DFT results

* tetragonal Sn$_2$Ni$_9$Ta in P4/mmm: r2SCAN mean Ta Bader volume 12.4 Å³, mean Ni Bader volume 11.8 Å³, mean Sn Bader volume 14.9 Å³
* trigonal Zn$_8$Mg$_3$Sc in P3m1: r2SCAN mean Sc Bader volume 12.5 Å³, mean Mg Bader volume 6.6 Å³, mean Zn Bader volume 20.1 Å³
* monoclinic Au$_2$La$_6$C in P2$_1$/c: r2SCAN mean La Bader volume 29.1 Å³, mean Au Bader volume 38.7 Å³, mean C Bader volume 17.8 Å³
* HfGe2O6 in C2/c: r2SCAN mean Hf Bader volume 10.3 Å³, mean Ge Bader volume 7.6 Å³, mean O Bader volume 16.3 Å³
* orthorhombic Rb$_3$Cl$_2$F in Immm: r2SCAN+rVV10 mean Rb Bader volume 28.1 Å³, mean Cl Bader volume 37.5 Å³, mean F Bader volume 21.5 Å³
* monoclinic PuRb$_2$CsF$_6$ in P2$_1$/c: r2SCAN+U mean Cs Bader volume 37.3 Å³, mean Rb Bader volume 27.4 Å³, mean Pu Bader volume 19.5 Å³, mean F Bader volume 19.0 Å³
* MnIrAl2 in I4/mmm: r2SCAN mean Mn Bader volume 12.9 Å³, mean Ir Bader volume 30.4 Å³, mean Al Bader volume 5.7 Å³
* rhombohedral MnCu$_3$Li$_3$O$_8$ in R$\bar{3}$m: r2SCAN+U mean Li Bader volume 3.0 Å³, mean Cu Bader volume 7.7 Å³, mean Mn Bader volume 6.4 Å³, mean O Bader volume 12.4 Å³